the lanthanum platinum gold arsenide La3PtAu2As3 in P-6m2, hexagonal was studied in DFT-r2SCAN, where its density equals 9.65 g/cm³, its energy above competing phases equals 61 meV/atom, its cohesive energy equals 4.91 eV/atom and its states at Fermi level equals 0.11 per eV per atom.

the sodium gold antimonide Na2AuSb in Cmcm, orthorhombic was studied in DFT-r2SCAN, where its density equals 5.89 g/cm³, its energy above competing phases equals -51 meV/atom and its cohesive energy equals 2.58 eV/atom.

As measured, TlAlF4 (tetragonal, P4/mmm) has a density of 6.09 g/cm³. Within DFT-r2SCAN, thallium tetrafluoroaluminate in C2/c, monoclinic is found to have a density of 6.25 g/cm³, an energy above competing phases of -26 meV/atom and a cohesive energy of 4.79 eV/atom.

Within r2SCAN+rVV10, Fe3OCl5 in Cm is found to have a density of 3.36 g/cm³, an energy above competing phases of 55 meV/atom, a cohesive energy of 3.89 eV/atom and a states at Fermi level of 1.56 per eV per atom.

Within r2SCAN+U, the nickel cobalt oxide Ni2Co2O5 in C2/m, monoclinic is found to have a density of 5.91 g/cm³ and an energy above competing phases of 102 meV/atom.

the sodium nickel oxide Na13Ni7O20 in P-1, triclinic was studied in r2SCAN+U, where its density equals 4.27 g/cm³ and its energy above competing phases equals 64 meV/atom.

intermetallic Ca2HgSn in Fm-3m, cubic was studied in DFT-PBE, where its density equals 5.81 g/cm³, its energy above competing phases equals -60 meV/atom and its cohesive energy equals 2.46 eV/atom.

Within DFT-r2SCAN, the barium cobalt zinc arsenide Ba4CoZnAs4 in P-1, triclinic is found to have a density of 5.33 g/cm³, an energy above competing phases of 55 meV/atom and a cohesive energy of 3.63 eV/atom.

dichromium pentafluoride in P-1, triclinic was studied in DFT-r2SCAN, where its density equals 3.40 g/cm³, its energy above competing phases equals 31 meV/atom and its cohesive energy equals 4.55 eV/atom.

HNaO4SiZn in P212121, orthorhombic was studied in r2SCAN+rVV10, where its density equals 3.18 g/cm³, its energy above competing phases equals 47 meV/atom and its cohesive energy equals 4.81 eV/atom.

Within DFT-r2SCAN, the tungsten iron silicide WFeSi in Cmcm, orthorhombic is found to have a density of 12.06 g/cm³, an energy above competing phases of -66 meV/atom, a cohesive energy of 6.03 eV/atom and a states at Fermi level of 0.44 per eV per atom.

Within DFT-PBE, the molybdenum arsenide Mo5As4 in I4/m, tetragonal is found to have a density of 8.40 g/cm³, an energy above competing phases of -81 meV/atom, a cohesive energy of 5.11 eV/atom and a states at Fermi level of 0.47 per eV per atom.

When CsLuO2 (phase not stated) is measured, the density is 7.8 g/cm³. Within DFT-r2SCAN, CsLuO2 in P63/mmc is found to have a density of 7.99 g/cm³, an energy above competing phases of -3 meV/atom and a cohesive energy of 5.54 eV/atom.

intermetallic YAuZn in Imm2, orthorhombic was studied in DFT-r2SCAN, where its density equals 9.47 g/cm³, its energy above competing phases equals 21 meV/atom, its cohesive energy equals 3.73 eV/atom and its states at Fermi level equals 0.70 per eV per atom.

Within DFT-r2SCAN, RbPd2O4 in P2/m is found to have a density of 5.23 g/cm³, an energy above competing phases of -15 meV/atom and a cohesive energy of 3.70 eV/atom.

Hf5S8Sn2Te4 in C2/m, monoclinic was studied in r2SCAN+rVV10, where its density equals 6.01 g/cm³, its energy above competing phases equals 49 meV/atom and its cohesive energy equals 5.25 eV/atom.